Simulation summary

With r2SCAN+rVV10, we obtain for the band of the O-C stretch of CH3 bonded to O (2 modes per cell) at the reacting site after the step O-H* + SiPh(OMe)3 → O-SiPh(OMe)2* + MeOH on SiO2(101) (α-cristobalite, 4.9 single silanols/nm²) (1.6 nm² cell) (remark: the product may have lower forms) an avg. bond length (stretching bonds) of 1.435 Å, a bond-parallel Cartesian force constant k∥ between the two bonded atoms of 19.7 eV/Å² and an assigned motion's contribution to the vibrational band of 61 %.